Calculated properties

At the r2SCAN+U level, Ca3Mo2Si3O12 (Ia-3d) shows a bulk over shear modulus of 2.08, a longitudinal sound speed of 7.53 km/s, a transverse sound speed of 4.08 km/s, a mean sound speed of 4.55 km/s, a Debye temperature of 598 K and a minimum lattice thermal conductivity of 1.7 W/(m K). At the r²SCAN level, tetragonal Pt3Ag2 (I4/mmm) shows a permittivity at 633 nm (ε1) of -14 and a permittivity at 633 nm (ε2) of 19. At the r²SCAN level, NdAu2Ge2 (I4/mmm) shows a colour CIELAB (L*) of 76, a colour CIELAB (a*) of 0.00, a colour CIELAB (b*) of -1 and a colour CIELAB (C*) of 1. At the HSE level, monoclinic iron(III) hydrogen pyrophosphate (P21/c) shows a theoretical least direct gap of 4.07 eV. According to r²SCAN, trigonal Sc3Au2Zn (P-3m1) has a plasma frequency of 3.58 eV, a rms Fermi velocity of 3.87 ×10⁵ m/s, a resistivity times mean free path of 15.8 ×10⁻¹⁶ Ω m², a lowest plasma frequency of 2.99 eV, a highest plasma frequency of 3.85 eV and a resistivity times mean free path along best axis of 14.2 ×10⁻¹⁶ Ω m². At the HSE level, K3CeZr2Se6 (C2/m) shows a theoretical band gap of 0.00 eV. According to r²SCAN, tetragonal La2Pd3CuSi4 (P-4m2) has a formation energy of -0.84 eV/atom. At the r2SCAN+U level, orthorhombic FeCr2IrO8 (Cmmm) shows a site moments (Fe) of 3.90 μB, a site moments (Cr) of -1.88 μB and a site moments (Ir) of 0.46 μB. According to r2SCAN+SOC, monoclinic C19H16BrP (P21) has a r2SCAN gap with the coupling of 2.73 eV. At the r²SCAN level, tetragonal CuGaAl (P42/mmc) shows a permittivity at 633 nm (ε1) of 5.1 and a permittivity at 633 nm (ε2) of 17. At the r²SCAN level, tetragonal WFeNi2 (I4/mmm) shows a magnetic moment of 0.43 μB/atom. According to r²SCAN, orthorhombic La3RuPt (Pnma) has a plasma frequency of 2.55 eV, a rms Fermi velocity of 3.13 ×10⁵ m/s, a resistivity times mean free path of 25.3 ×10⁻¹⁶ Ω m², a lowest plasma frequency of 2.15 eV, a highest plasma frequency of 3.08 eV and a resistivity times mean free path along best axis of 17.9 ×10⁻¹⁶ Ω m². At the r²SCAN level, tetragonal Ti2CrIr2PdAl2 (P-4m2) (remark: metallic, and in good metals electrons carry most of the heat) shows a bulk over shear modulus of 2.41, a longitudinal sound speed of 5.49 km/s, a transverse sound speed of 2.84 km/s, a mean sound speed of 3.18 km/s, a Debye temperature of 391 K and a minimum lattice thermal conductivity of 1.1 W/(m K). At the r²SCAN level, tetragonal Ca2Pd4InGe3 (P-4m2) shows a bulk modulus of 96 GPa. At the r²SCAN level, tetragonal MgFe4Pt5 (P4/mmm) shows a nearest neighbours (Fe–Pt) of 2.66 Å and a nearest neighbours (Mg–Pt) of 2.76 Å. According to r2SCAN+rVV10, monoclinic bismuth diselenide (C2/m) has an electron effective mass of 0.19 m_e.